Task: estimate the r2SCAN result for an extra O atom at an interstitial site in an m-HfO₂(010) stack between TiN(001) electrodes that already holds 7.5 more O per nm² (9.4×10¹³ defects/cm² in monoclinic HfO₂, 8.1 Å from the electrode's outermost atomic layer at interface 1) (remark: one site in one model; a lone defect's would differ; only one void was searched; not checked against measurements).
Answer: ΔEf at the gate-electrode Fermi level, O₂ molecules as reference -0.14 eV

Task: estimate the HSE06 result for an oxygen vacancy in a stack of (010)-oriented monoclinic HfO₂ between two Mo(110) electrodes (site in the monoclinic-phase HfO₂ film with 4 Hf bonds, 6.7 Å from the electrode's outermost plane at interface 1, 9.4×10¹³ cm⁻²) (remark: one site in one model; not checked against measurements).
Answer: ΔEf at the gate-electrode Fermi level, O₂ molecules as reference 6.47 eV, scavenging energy for moving this site's O to an interstitial site inside the electrode (negative = favourable) 5.99 eV and energy to move O from this site to the nearer interface (negative if favorable) 2.06 eV

Task: estimate the PBEsol result for Mg on Hf's site in a stack of amorphous HfO2 between Ru(0001) electrodes (2.9 Å from the electrode's outer plane at interface 1, at a site bonded to 5 O + 3 Ru, 10.5×10¹³ per cm²) (remark: one site in one model; includes a wider rearrangement of the stack; not checked against measurements).
Answer: formation energy at the electrode's Fermi level against hcp Mg and hcp Hf 2.11 eV

Q: What does r2SCAN give for substitutional Al at the Ti site in an amorphous ZrO₂ stack between TiN(001) electrodes with 5.2 extra O/nm² (at interface 1, in the electrode monolayer next to the oxide, with 5 N–defect and 1 O–defect bonds, 8.6×10¹³ cm⁻²) (remark: one site in one model; not checked against measurements)?
A: The ΔHf at the electrode Fermi level vs. fcc Al and hcp Ti is 1.56 eV.

Q: What does r2SCAN give for substitutional La at the Al site in an amorphous Al₂O₃ stack between TiN(001) electrodes with 5.2 extra O/nm² (interface #1, 6.3 Å from the electrode's outermost atomic layer, in amorphous Al₂O₃, CN = 6 (O), 8.6×10¹³/cm²) (remark: one site in one model; includes a wider rearrangement of the stack; not checked against measurements)?
A: The formation energy at the electrode's Fermi level (against double hcp La and fcc Al) is 1.88 eV.